r²SCAN run on cubic Ba₂LaO₆Pd (Fm-3m) finished: bare Drude plasma energy = 1.35 eV, lowest plasmon frequency = 22.45 eV, solar absorptance αs (opaque) = 82 %, visible light transmittance of a 10 nm film = 90 %, mean ε2 over 800–2500 nm (interband only, no Drude term) = 1.8
r²SCAN+rVV10 run on triclinic C₁₅H₁₅N₃O₂ (P-1) finished: N 2p orbital occupancy per atom = 3.1, centroid of the occupied N 2p PDOS (E_VBM = 0) = -4.91 eV
r²SCAN run on Ag2Mg(SeO3)2 (C2/m) finished: Bader partial charge averaged over Ag sites = 0.68 e, Bader partial charge averaged over Mg sites = 1.78 e, Bader partial charge averaged over Se sites = 1.97 e, Bader partial charge averaged over O sites = -1.18 e
r²SCAN run on tetragonal Al₂IrRh (P4/mmm) finished: average volume per atom = 13.3 Å3/atom